Simulation summary

Cu₃PSe₄ (copper selenophosphate) (I-42m); DFT (r2SCAN); a-axis lattice constant 5.497 Å; c-axis lattice parameter 10.82 Å